{"compound": "LaIn4 (105)", "space_group": "Imma, No. 74", "method": "r2SCAN meta-GGA", "γ_surf [J m⁻²]": 0.67}
{"compound": "TiS5 (041)", "space_group": "Cmcm, No. 63", "method": "r2SCAN+D4", "γ_surf [J m⁻²]": 0.23}
{"compound": "TaNi2Ru (111)", "space_group": "P4/mmm, No. 123", "method": "r2SCAN meta-GGA", "γ_surf [J m⁻²]": 2.62}
{"compound": "Na3AuSe2 (10-10)", "space_group": "R-3c, No. 167", "method": "r2SCAN+rVV10", "γ_surf [J m⁻²]": 0.50}
{"compound": "BaLaZnTe3 (001)", "space_group": "Pnma, No. 62", "method": "r2SCAN+rVV10", "γ_surf [J m⁻²]": 0.37}
{"compound": "Pd4GaGe3 (31-1)", "space_group": "Cm, No. 8", "method": "r2SCAN meta-GGA", "γ_surf [J m⁻²]": 0.93}
{"compound": "NbCuSi (101)", "space_group": "Pnma, No. 62", "method": "r2SCAN meta-GGA", "γ_surf [J m⁻²]": 2.33}
{"compound": "La3BiO7", "space_group": "Cmcm", "system": "(001) surface", "method": "r2SCAN meta-GGA", "γ_surf [J m⁻²]": 1.04}
{"compound": "ordered Mg0.25Cd0.25Zn0.5S (110)", "space_group": "I-42m, No. 121", "method": "r2SCAN meta-GGA", "γ_surf [J m⁻²]": 0.55}
{"compound": "HfO2", "space_group": "Pca21", "system": "(100) surface", "method": "r2SCAN meta-GGA", "γ_surf [J m⁻²]": 1.70}
{"compound": "LaPd2Ge2 (104)", "space_group": "I4/mmm, No. 139", "method": "r2SCAN meta-GGA", "γ_surf [J m⁻²]": 1.09}
{"compound": "LiDySe2 (0001)", "space_group": "R-3m, No. 166", "method": "r2SCAN+rVV10", "γ_surf [J m⁻²]": 0.44}
{"compound": "YAg3Te3 (01-12)", "space_group": "R-3, No. 148", "method": "r2SCAN meta-GGA", "γ_surf [J m⁻²]": 0.36}
{"compound": "orthorhombic ZnSiN2 (210)", "space_group": "Pna21, No. 33", "method": "r2SCAN+rVV10", "γ_surf [J m⁻²]": 2.48}
{"compound": "LaNb3O9 (10-1)", "space_group": "P21/m, No. 11", "method": "r2SCAN meta-GGA", "γ_surf [J m⁻²]": 0.52}
{"compound": "Cs2PdAs2 (010)", "space_group": "Cmcm, No. 63", "method": "r2SCAN meta-GGA", "γ_surf [J m⁻²]": 0.18}
{"compound": "MgSnP2 (110)", "space_group": "I-42d, No. 122", "method": "r2SCAN meta-GGA", "γ_surf [J m⁻²]": 0.80}
{"compound": "Sc2Pd2In (101)", "space_group": "P42/mnm, No. 136", "method": "r2SCAN meta-GGA", "γ_surf [J m⁻²]": 1.24}
{"compound": "Er2CuGe4O12 (111)", "space_group": "P-1, No. 2", "method": "r2SCAN meta-GGA", "γ_surf [J m⁻²]": 0.87}
{"compound": "Hf6ON2 (21-31)", "space_group": "P-31m, No. 162", "method": "r2SCAN meta-GGA", "γ_surf [J m⁻²]": 2.02}
{"compound": "TlBiF4 (001)", "space_group": "P21/m, No. 11", "method": "r2SCAN+rVV10", "γ_surf [J m⁻²]": 0.28}
{"compound": "thortveitite-type Ca2As2O7 (111)", "method": "r2SCAN meta-GGA", "γ_surf [J m⁻²]": 0.82}
{"compound": "Ba2Cu2HfSe5 (31-1)", "space_group": "C2/m, No. 12", "method": "r2SCAN+rVV10", "γ_surf [J m⁻²]": 0.46}
{"compound": "In2Sn5Bi2 (60-1)", "space_group": "C2/m, No. 12", "method": "RPBE", "γ_surf [J m⁻²]": 0.16}